| compound | method | ΔHf [eV atom⁻¹] | experimental value |
|---|---|---|---|
| orthorhombic CuS | r2SCAN+rVV10 | -0.3 | CuS (covellite, P63/mmc): formation enthalpy = -53.1 kJ/mol (298.15 K) |